Q: What does r²SCAN give for Ti3FeCo2 (space group P4/mmm, no. 123) (remark: doubtful)?
A: The magnetic moment is 0.30 μB/atom.

Task: estimate the r²SCAN result for a (010) thin film of PbS2 (approximately 10 Å thick, with Mn on the outermost Pb sites).
Answer: magnetic moment 1.11 μB/atom

Q: What does mTASK give for RuCoNi2 (space group R-3m, no. 166)?
A: The magnetic moment is 1.03 μB/atom.

Task: estimate the r²SCAN result for the (11-20) surface of IrCo2Ni (space group P-6m2) (7.8 Å film).
Answer: magnetic moment 1.32 μB/atom

Task: estimate the r²SCAN result for Fe10GaSn5 (space group Immm, no. 71).
Answer: magnetic moment 1.48 μB/atom

Task: estimate the DFT-LDA result for a sheet of MnCr2O8 (space group P-3) (1 layer).
Answer: magnetic moment 0.27 μB/atom

Task: estimate the BEEF-vdW result for ScFeCo2Sb2(010) (space group Pmn21, no. 31) (8.2 Å thick film).
Answer: magnetic moment 0.52 μB/atom

Q: What does r²SCAN give for Ti3Co4Zn (space group C2/m, no. 12)?
A: The magnetic moment is 0.25 μB/atom.

Task: estimate the GGA-PBEsol result for MgCo4Ga3(11-20) (space group R-3m, no. 166) (6.1 Å thick film).
Answer: magnetic moment 0.22 μB/atom

Q: What does GGA-PBEsol give for Ti3Cr2N5(001) (space group Immm, no. 71) (7.3 Å thick film)?
A: The magnetic moment is 0.43 μB/atom.

Q: What does HSE give for the (11-20) surface of BaMnP2S8 (space group P-3) (8.7 Å film) (remark: doubtful)?
A: The magnetic moment is 0.25 μB/atom.

Task: estimate the vdW-DF-C09 result for the (100) surface of Co3Al2B2 (space group Cmmm) (7.3 Å film).
Answer: magnetic moment 0.08 μB/atom